ωB97M-V//ωB97X-D3(BJ) predicts that the gas-phase dissociative ionization e⁻ + HfBr(NMe2)2 → HfBr(NMe2) + NMe2⁺ (rearranged) + 2 e⁻ (remark: not checked against measurements; the spin-orbit correction may lower a closed shell slightly too much) has a minimum energy thermochemically required for the reaction at 0 K of 9.58 eV. ωB97M-V//ωB97X-D3(BJ) gives the gas-phase reaction e + Co(CF₃)(CO)₄ → CF₃⁺ + Co(CO)₄ + 2e (remark: not checked against measurements; the double hybrid and the other functionals disagree) a minimum energy thermochemically required for the reaction at 0 K of 11.11 eV. ωB97M-V//ωB97X-D3(BJ) predicts that the gas-phase dissociative ionization e⁻ + Pt(MeCp)HMe2 → Pt(MeCp)HMe⁺ + CH3 + 2 e⁻ (remark: not checked against measurements) has a minimum energy thermochemically required for the reaction at 0 K of 9.23 eV. CCSD(T)//ωB97X-D3(BJ) gives the gas-phase dissociative ionization e⁻ + Nb(NMe2)2 → Nb(NMe2)⁺ + NMe2 + 2 e⁻ (remark: not checked against measurements) a minimum energy thermochemically required for the reaction at 0 K of 9.77 eV. r2SCAN-D4//ωB97X-D3(BJ) predicts that the gas-phase dissociative ionization e⁻ + CrO2(NMe2)2 → CrO(NMe2)2 + O⁺ + 2 e⁻ (remark: not checked against measurements; the double hybrid and the other functionals disagree) has a minimum energy thermochemically required for the reaction at 0 K of 19.42 eV. PBE0-D3(BJ)//ωB97X-D3(BJ) gives the gas-phase dissociative electron attachment e⁻ + Pt(MeCp)Me2(NH2) → Pt(MeCp)Me(NH2)⁻ + CH3 (remark: not checked against measurements) a minimum energy thermochemically required for the reaction at 0 K of 0.52 eV. CCSD(T)//ωB97X-D3(BJ) gives the gas-phase dissociative ionization e⁻ + InF3(SMe2) → InF2(SMe2)⁺ + F + 2 e⁻ (remark: not checked against measurements) a minimum energy thermochemically required for the reaction at 0 K of 12.04 eV. B2GP-PLYP-D3(BJ)//ωB97X-D3(BJ) gives the gas-phase dissociative electron attachment e⁻ + Cu(Me-amd)2 → Cu(Me-amd)⁻ (rearranged) + Me-amd (Me-amd: N,N'-dimethylacetamidinato) (remark: not checked against measurements) a minimum energy thermochemically required for the reaction at 0 K of 1.58 eV.